Compound	Symmetry	Case	Theory	Remark	Result
monoclinic hafnium(IV) oxide	P2₁/c, No. 14	defect pair of an O vacancy and a substitutional C impurity at the O site, O sites with 4 Hf ligands, mean bond length 2.20 Å, and 3 Hf ligands, mean bond length 2.08 Å, net spin moment 0 μB when the charge is 0 and 1 μB when it is -1	DD-r2SCAN	the host also self-traps holes; such values missed their lab check	luminescence band width at 0 K for capture of a hole by the defect with charge -1 0.50 eV
4H-SiC	P63mc	Si on C's site next to a vacancy of C, on the hexagonal site of C and the quasi-cubic site of C, net spin 1 μB at charge +1 and 0 μB at charge 0, in a metastable form at charge +1	DD-r2SCAN	such values missed their lab check	photoluminescence linewidth at 0 K for recombination of a conduction-band electron with the defect in charge state +1 0.38 eV; luminescence band width at 0 K for capture of a hole by the defect with charge 0 0.38 eV